Q: What does harmonic transition-state theory on r2SCAN+rVV10//rev-vdW-DF2 give for the dissociation of adsorbed SiHF3 into adsorbed SiHF2 and F on the Co/Si-terminated CoSi(100) surface (remark: the same calculation in rev-vdW-DF2 missed its lab check on barriers; the slab's lower magnetic state isn't used)?
A: The log10(k_f/s⁻¹) at 200 °C is 6.5, the log10(k_f/s⁻¹) at 300 °C is 7.5, the log10(k_f/s⁻¹) at 400 °C is 8.2, the 300 °C reverse rate constant per site at unit coverages, log10(k/s⁻¹) is 9.6 and the log10 of the reactive sticking coefficient at 300 °C is 0.0.

Task: estimate the PBEsol ΔSCF on r2SCAN+rVV10 geometries result for an Al atom (in C9H23Al2O2; bonded to 2 O and C, and to O of the surface) of the adsorbed product of the step O-SiMe3* + [AlMe2(OiPr)]2 → O-Al2Me3(OiPr)2* + SiMe4 (earlier: SiMe3(NMe2) binds at O-H and loses NMe2 as HNMe2) on α-cristobalite SiO2(101) with 4.9 single silanols per nm² (coverage 0.61 per nm²) (remark: its lab check passed, but had no case like this; its calibration, in a metal, may not carry over; the product may have lower forms).
Answer: Al 2p3/2 BE (vs. E_vac of the adsorbate-free surface, one-point calibration to experiment) 79.34 eV

Q: What does rev-vdW-DF2//r2SCAN+rVV10 give for the removal of one surface atom as SiBr(g) on Si(110), with one H on each top Si atom, after replacing 2.4 H per nm² by Br (1.25 nm² cell) (remark: not checked against measurements; an upper bound)?
A: The energy of removal at the most favourable site found, using surface ligands where any are needed is 5.23 eV.

Q: What does ωB97M-V//ωB97X-D3(BJ) give for gaseous MoMe3 (name: trimethylmolybdenum)?
A: The molybdenum 4d content of the orbital vacated by vertical electron removal is 70 %, the molybdenum 5s content of the orbital vacated by vertical electron removal is 17 %, the carbon 2p content of the orbital vacated by vertical electron removal is 9 % and the r_rms of the orbital vacated on vertical ionisation is 1.4 Å.

Task: estimate the r2SCAN result for a freestanding 0.71-nm-thick (111)-oriented thin film of Al3Sc (scandium trialuminide) (#221) (3 atomic layers, with 3.5 Cl atoms/nm² adsorbed in an ordered layer on the top face) (remark: this method missed its lab check on elements' work functions).
Answer: average work function of the top and bottom surfaces 4.37 eV

Q: What does r2SCAN give for an O atom (bonded to 1 Ga and 2 Zn; to 1 Ga and 3 Zn without the defect; 2.60 Å from the defect) at an O vacancy (charge +2; the missing O was bonded to 1 In, 1 Ga and 2 Zn; nearest metals Zn at 2.0 Å, Zn at 2.3 Å, In at 2.6 Å, Ga at 2.6 Å and In at 3.3 Å) in amorphous In-Ga-Zn-O (In:Ga:Zn = 3:1:2) (remark: not checked against measurements; a learned potential made the glass; without the cell's charged background, about 0.2 eV higher per unit of positive charge; with the core hole its sign may differ)?
A: The O 1s XPS binding energy shift (initial-state approximation) referenced to the mean of all O sites in the defect-free film is 0.64 eV and the initial-state chemical shift of the O 1s XPS binding energy from the same atom's defect-free value is 0.35 eV.

Task: estimate the optB88-vdW//rev-vdW-DF2 result for COOH(ads) → COH(ads) + O(ads) on the Ru(0001) surface (remark: the same calculation in rev-vdW-DF2 missed its lab check).
Answer: activation barrier relative to the adsorbed reactant 1.18 eV

Q: What does ωB97M-V//ωB97X-D3(BJ) give for gaseous RuHCl⁺ (cation of: chlorohydridoruthenium)?
A: The ground state multiplicity M is 4.

Task: estimate the RPBE//r2SCAN+rVV10 result for the reaction OH* → O* + H* (decomposition of an adsorbed fragment; the group's H moves to a surface N atom that is three or more bonds from its site, and its O atom bonds to a surface Ga atom that is two bonds from its site) at two bonded surface atoms (Ga-OH and N-H) on otherwise clean GaN(11-20) (1.14 nm² cell) (remark: not checked against measurements).
Answer: reaction energy 1.26 eV

Q: What does PBEsol + Boltzmann transport with a constant relaxation time give for tetragonal trinickel phosphide (r2SCAN structure) (remark: the same calculation in r2SCAN missed its lab check on Hall coefficients for a constant mean free path; so anisotropic that a polycrystal's value can lie far from the mean)?
A: The ordinary R_H (B ∥ a, B → 0, 295 K) is -0.460 ×10⁻¹⁰ m³/C, the low-field ordinary R_H (295 K, H ∥ c) is 7.52 ×10⁻¹⁰ m³/C and the ordinary R_H at 295 K (low-field limit, directional average, negative if electron-like) is 2.20 ×10⁻¹⁰ m³/C.

Q: What does rev-vdW-DF2 give for the reaction Mo((CH3)3CN)2(N(CH3)2)(NH2)* → Mo((CH3)3CN)2(N(CH3)2)(NH)* + H* on Mo/N-terminated β-Mo2N(001) (remark: the program warned about an electronic state)?
A: The N-H bond length in the transition state (breaking bond) is 1.49 Å, the modulus of the imaginary harmonic frequency of the transition structure on a rigid slab is 1380 cm-1, the net adsorbate charge at the transition state from Bader analysis is -1.57 e and the zero-point energy correction to the forward activation energy is -0.22 eV.

Q: What does CCSD(T)//PBE0-D3(BJ) give for the gas-phase reaction Ir(hfac)(CO)2 → Ir(CF3)(CO)2 + CF3C(O)CHCO (hfac: hexafluoroacetylacetonate) (remark: the same calculation in ωB97M-V missed its lab check on main-group barriers; the saddle lies below the separated products; a bond opens before this saddle, over an unknown barrier)?
A: The activation enthalpy at 298 K (one step) is 255.9 kJ mol⁻¹.

Task: estimate the r2SCAN result for an O atom (bonded to 2 In and 3 Zn; 3.88 Å from the defect) at interstitial H (charge -1; as a hydroxyl; nearest metals In at 2.6 Å, Zn at 2.7 Å, In at 2.8 Å, Zn at 2.8 Å and Zn at 2.9 Å) in amorphous In-Zn mixed oxide with a molar In-to-Zn ratio of 1:2 (remark: such values missed their lab check; a learned potential made the glass; metals trap two of the electrons, and in HSE06 such forms are almost never as stable as charge +1; includes a lasting rearrangement of the glass).
Answer: ¹⁷O quadrupole coupling constant (C_Q) -3.18 MHz and electric field gradient asymmetry parameter 0.74

Task: estimate the r2SCAN result for a freestanding 0.8-nm-thick (100)-oriented thin film of Al (aluminum) (#225) (4 atomic layers) (remark: this method missed its lab check on elements' work functions).
Answer: work function 4.39 eV

Task: estimate the DD-RSH-CAM result for C-site Ti in 3C-silicon carbide (#216) (remark: a lower state may be missing; this method missed its lab check on levels).
Answer: zero-phonon line for hole capture in charge state +1 1.82 eV, lattice relaxation energy for hole capture by the +1 charge state 0.21 eV, mean energy of the phonons coupled to hole capture by a centre of charge +1 83 meV, lower-bound Huang-Rhys factor for capture of a hole by the defect with charge +1 2.5, classical activation energy for non-radiative capture of a hole by the defect with charge +1 3.16 eV and photoluminescence peak energy for radiative recombination of a valence-band hole with the defect in charge state +1 1.61 eV

Q: What does r2SCAN+rVV10 give for m-Hf0.5Zr0.5O2 (space group P21/c) with substitutional La at 3.12% and Gd at 3.12% of cation sites plus charge-compensating vacancies at 1.56% of O sites (stress-free, one quasi-random Hf15Zr15LaGdO63 cell)?
A: The density is 7.902 g/cm3 and the effective polar phonon frequency ω_eff is 336 cm-1.

Q: What does r2SCAN ΔSCF on r2SCAN+rVV10 geometries give for a Hf atom (bonded to 4 I, and to 2 Ru and 2 Al of the surface) of intact adsorbed HfI4 on RuAl(110) (clean surface) (coverage 1.00 per nm²) (remark: its lab check passed, but had no case like this; partly dissociated, with a bond stretched by over 18%; its calibration, in a metal, may not carry over; less sure for a transition metal in a compound)?
A: The Fermi-referenced Hf 4f7/2 XPS binding energy calibrated to a single measured peak is 15.40 eV.

Task: estimate the HSE06 result for N on O's site in HfZrO4 (Cmmm) (on the 4g site with 1 Hf + 2 Zr neighbours at a mean 2.10 Å) (remark: a further charge may be stable; not checked against measurements).
Answer: most positive stable charge state 5 e and lowest stable charge state q -1 e

Q: What does ωB97M-V//ωB97X-D3(BJ) give for dissociative electron attachment to gas-phase YI2(OH) yielding I⁻ and YI(OH) (remark: not checked against measurements)?
A: The minimum energy thermochemically required for the reaction at 0 K is 0.96 eV.

Task: estimate the LDA on r2SCAN+rVV10 geometries result for a vacuum-separated ZrO2 (-111) slab containing 5 cation layers and constructed from the monoclinic structure (space group P21/c) (with 1 H2O taken up on each face per 44 Å² cell) (remark: the same calculation in r2SCAN+rVV10 missed its lab check).
Answer: specific surface energy (mean of both faces, relative to the crystal and free H2O at 0 K) 0.68 J m-2 and mean H2O uptake energy per molecule, relative to the adsorbate-free film (negative if downhill) -1.710 eV

Task: estimate the RPBE//rev-vdW-DF2 result for CH3 adsorbate on the silicon-terminated (112) face of tetragonal-phase MoSi2 (remark: the same calculation in rev-vdW-DF2 missed its lab check).
Answer: E_ads (negative if bound) -2.48 eV and E_f (vs. CH4(g), H2(g)) -0.11 eV

Q: What does r2SCAN ΔSCF give for an O atom (of a hydroxyl; neighbours In at 2.19 Å (which has 6 O), Zn at 2.24 Å (4 O), In at 2.27 Å (6 O); H at 0.991 Å; 0.99 Å from the defect) at interstitial H (charge -1; as a hydroxyl; nearest metals Zn at 2.1 Å, In at 2.5 Å, In at 2.5 Å, In at 2.6 Å and In at 3.2 Å) in amorphous In-Zn oxide (In:Zn = 5:1) (remark: a learned potential made the glass; it may ionize in a larger cell; metals trap two of the electrons, and in HSE06 such forms are almost never as stable as charge +1; without the cell's charged background, about 0.2 eV higher per unit of positive charge)?
A: The O 1s core-level binding energy shift relative to the O average in the defect-free film is 1.52 eV.

Task: estimate the PBEsol ΔSCF on r2SCAN+rVV10 geometries result for an O atom (bonded to C) of intact adsorbed CO on Ir(111), with a quarter layer of O in fcc hollows (2×2) (coverage 0.98 per nm²) (remark: not checked against measurements).
Answer: O 1s XPS chemical shift referenced to O bonded to C in the free CO molecule after addition of the adsorbate-free surface's work function -4.86 eV

Task: estimate the transition-state theory on ωB97M-V//r2SCAN+rVV10 result for trichloro(cyclopentadienyl)hafnium adsorbed on a full inhibitor layer of (dimethylamino)trimethylsilane (bound by SiMe3(NMe2) + H* → SiC3H9* + C2H7N; 2.5 per nm²) on non-crystalline HfO2 with 6.7 surface OH groups per square nanometer (1.19 nm² cell, gas at 10 Pa) (remark: not checked against measurements; one patch of a glass that a learned potential made; with estimated vibrations).
Answer: log10 θ_mol,eq (fractional, non-reactive) at 250 °C -6.3